Crystal; Space group; Theory; Result
ZrNb₁₄W; #65; r2SCAN; "interband part of Im ε(ω) at a photon energy of 3 eV 18; interband part of Im ε(ω) at a photon energy of 5 eV 20"
Ca₂Ga₇Ge; #115; r2SCAN; "interband part of Im ε(ω) at a photon energy of 3 eV 23; interband part of Im ε(ω) at a photon energy of 5 eV 5.6"
Cu₄AgSb; #216; r2SCAN; "interband part of Im ε(ω) at a photon energy of 3 eV 15; interband part of Im ε(ω) at a photon energy of 5 eV 7.0"
Ca3Pt7Si2; R-3m; r2SCAN; "interband part of Im ε(ω) at a photon energy of 0.5 eV 61; interband part of Im ε(ω) at a photon energy of 0.75 eV 50; interband part of Im ε(ω) at a photon energy of 1 eV 46; interband part of Im ε(ω) at a photon energy of 1.25 eV 33; interband part of Im ε(ω) at a photon energy of 1.5 eV 23; interband part of Im ε(ω) at a photon energy of 2 eV 13"
MgZr3P4; P2/c; r2SCAN; "interband part of Im ε(ω) at a photon energy of 3 eV 9.8; interband part of Im ε(ω) at a photon energy of 5 eV 12"
Th₃Pt₄; #148; r2SCAN; "interband part of Im ε(ω) at a photon energy of 0.5 eV 96; interband part of Im ε(ω) at a photon energy of 0.75 eV 63; interband part of Im ε(ω) at a photon energy of 1 eV 41; interband part of Im ε(ω) at a photon energy of 1.25 eV 31; interband part of Im ε(ω) at a photon energy of 1.5 eV 23; interband part of Im ε(ω) at a photon energy of 2 eV 16"
ZrZnGe; #139; r2SCAN; "interband part of Im ε(ω) at a photon energy of 3 eV 17; interband part of Im ε(ω) at a photon energy of 5 eV 14"
Rh₃In₄; #166; r2SCAN; "interband part of Im ε(ω) at a photon energy of 3 eV 7.5; interband part of Im ε(ω) at a photon energy of 5 eV 7.8"